Computed values

At the HSE06 on r2SCAN geometries level, an O atom (bonded to 2 In and 2 Zn; 3.44 Å from the defect) at interstitial H (charge -1; as a hydroxyl; nearest metals Zn at 2.4 Å, Zn at 2.6 Å, In at 2.8 Å, In at 2.8 Å and In at 2.9 Å) in amorphous-phase InGaZnO4 (remark: such values missed their lab check; a learned potential made the glass; it may ionize in a larger cell; metals trap two of the electrons, and in HSE06 such forms are almost never as stable as charge +1) shows a ¹⁷O quadrupole coupling constant (C_Q) of -2.02 MHz.